First-principles data

Formula, System, Method, Remark, Result
amorphous Ta2O5 surface with an OH density of 4.7 nm⁻², "reaction O-H* + Mo(NtBu)2(NMe2)2 → O-Mo(NtBu)(NHtBu)(NMe2)2* (Mo(NtBu)2(NMe2)2 = bis(tert-butylimido)bis(dimethylamido)molybdenum), supercell area of 1.27 nm²", HSE06-D3(BJ)//r²SCAN+rVV10, not checked against measurements; one patch of a glass that a learned potential made; the slab has a lower form, "reaction energy with the products still adsorbed, referenced to the separated reactants -2.00 eV"
CHOH(a) → COH(a) + H(a) on the Rh(211) facet, -, rev-vdW-DF2, not checked against measurements, Δ_rE for separately adsorbed species -0.41 eV
SiClCH3* fragmentation step giving CH3* + SiCl* on a NiSi(111) slab with an Ni/Si mixed termination, -, r²SCAN+rVV10//rev-vdW-DF2, not checked against measurements, Δ_rE for separately adsorbed species -0.96 eV
CH3CH2CH2CH2* → CH3CH2CH2CH* + H* on the Si-terminated (10-11) surface of hexagonal MoSi2, -, optB88-vdW//rev-vdW-DF2, not checked against measurements, Δ_rE for separately adsorbed species -0.03 eV
surface step SiH2OC(CH3)(CHC(CH3)(O))* → SiHOC(CH3)(CHC(CH3)(O))* + H* on the Ru(0001) surface, -, optB88-vdW//rev-vdW-DF2, not checked against measurements, Δ_rE for separately adsorbed species -0.08 eV
SiH3F(a) → SiH3(a) + F(a) on the W(110) facet, -, optB88-vdW//rev-vdW-DF2, not checked against measurements, Δ_rE for separately adsorbed species 0.25 eV
elementary step MoHCl3* + H* → MoCl3* + H2* on Mo(110), -, optB88-vdW//rev-vdW-DF2, this method puts whole depositions too far uphill, Δ_rE for separately adsorbed species 1.50 eV
"otherwise clean Si(001)-2×1, with its top layer of Ge", "reaction Si2H5* → SiH(SiH3)* + H* (decomposition of an adsorbed fragment; the group's H moves to a surface Ge atom that is two bonds from its site, and its Si atom bonds to a surface Ge atom that is two bonds from its site) at the two atoms of one dimer (Ge-Si2H5 and Ge-H), 2.36 nm² cell", rev-vdW-DF2//r²SCAN+rVV10, "not checked against measurements; a state with two lone dangling bonds may have a lower, spin-polarized form", Δ_rE 0.40 eV
amorphous HfO2 surface with an OH density of 6.7 nm⁻², "reaction BuNH2 → C4H10N* + H* (by N-H scission; BuNH2 = butylamine), supercell area of 1.19 nm²", optB88-vdW//r²SCAN+rVV10, not checked against measurements; one patch of a glass that a learned potential made, "reaction energy with the products still adsorbed, referenced to the separated reactants -0.40 eV"
organosilicate glass (SiCOH) with 25% of the bridging O atoms replaced by CH2 (Si32C16O48H32 supercell), "reaction Si-C + HF → Si-F + H-C of one molecule with one Si-C bond, scission of one 1.87 Å bond chosen for its low-energy product, with 2 O and 2 C around the attacked silicon and 2 H and 2 Si around the leaving carbon, whose other bonds lie 107°, 111° and 116° from it", r²SCAN on r²SCAN+rVV10 geometries, the same calculation in r2SCAN+rVV10 missed its lab check on reaction energies; the glass is a bond-switching model, energy of the product minus that of the free molecule plus the empty glass -1.62 eV
amorphous SiO2 surface with an OH density of 4.1 nm⁻², "reaction [C5H13O2Si]* + Ru(chd)(CO)3 → [C5H13O2Si]Ru(chd)(CO)2* + CO (Ru(chd)(CO)3 = tricarbonyl(1,3-cyclohexadiene)ruthenium) at a full inhibitor layer of trimethoxy(propyl)silane (bound by Si(nPr)(OMe)3 + H* → SiC5H13O2* + CH4O; 2.8 per nm²), less one molecule per cell,, supercell area of 1.45 nm²", HSE06-D3(BJ)//r²SCAN+rVV10, not checked against measurements; one patch of a glass that a learned potential made; the separated products may be too high; the slab has a lower form, reaction energy between isolated reactants and isolated products 0.94 eV
surface reaction MoNF2(ads) + H(ads) → MoNF(ads) + HF(ads) on Mo/N-terminated β-Mo2N(001), -, rev-vdW-DF2, this method puts whole depositions too far uphill, Δ_rE for separately adsorbed species 1.42 eV
dissociation of SiCl2* into SiCl* and Cl* on the Si-terminated TiSi(210) surface (lattice parameters b < c < a), -, RPBE//rev-vdW-DF2, not checked against measurements, Δ_rE for separately adsorbed species -0.08 eV
CH2NH_ads → CH2N_ads + H_ads on silicon-terminated NbSi2(10-12), -, r²SCAN+rVV10//rev-vdW-DF2, not checked against measurements; the surface itself rearranges, Δ_rE for separately adsorbed species -0.38 eV
unpassivated TiN(100) surface, "etch step CCl4(g) → CCl3 (on 2 Ti) + Cl (on 1 Ti), where the CCl3 is held only through its Cl, with no bond from its C to the surface (CCl4 breaking its C-Cl bond), cell area 1.16 nm²", RPBE//r²SCAN+rVV10, not checked against measurements; a far lower form of the product probably exists, reaction energy with the separated reactants as the zero of energy -1.44 eV
amorphous Al2O3 with 7.2 OH per nm², "reaction O-H* + MoOCl4 → O-MoOCl3* + HCl at a full inhibitor layer of ethanol (bound by EtOH + OH* → C2H5O* + H2O; 5.4 per nm²), less one molecule per cell,, 1.11 nm² cell", r²SCAN+rVV10, not checked against measurements; one patch of a glass that a learned potential made; the slab has a lower form, "reaction energy with the products still adsorbed, referenced to the separated reactants 0.31 eV; reaction energy between isolated reactants and isolated products -0.20 eV"